Computed values

Formula  System  Theory  Remark  Core-level Ru 3d5/2 binding-energy shift (relative to the substrate's own line) [eV]
pristine RuAl(110)  surface Ru atom (bonded to 6 Al and 4 Ru, and to S of the adsorbate; 0.1 Å above the adsorbate-free surface's top heavy atom) beside reacted EtSH (split into C2H5S (on Ru) and H (on Ru)), surface coverage 1.00 nm⁻²  PBEsol ΔSCF on r2SCAN+rVV10 geometries  its lab check passed, but had no case like this; other products may be lower  0.30